Computed values

r2SCAN gives ordered In0.5Al0.5As0.25Sb0.75 in P3m1 a unit-cell parameter a of 4.410 Å, a c of 14.52 Å, a density of 4.914 g/cm3, a mean nearest-neighbor separation of 2.642 Å and a shortest interatomic distance d_min of 2.472 Å.